Calculated properties

1. Mg<sub>2</sub>HgSSe<sub>2</sub> (P3m1): DFT (PBEsol) reciprocal of the direction-averaged inverse hole effective mass 0.227 m_e, Hill-averaged shear modulus G<sub>H</sub> 15.02 GPa, E<sub>Hill</sub> 41.03 GPa, elastic stiffness constant C<sub>11</sub> 77.19 GPa, elastic stiffness constant C<sub>12</sub> 41.09 GPa
2. Mg<sub>2</sub>CdZnO<sub>4</sub> (Cm): r2SCAN meta-GGA reciprocal of the direction-averaged inverse hole effective mass 1.004 m_e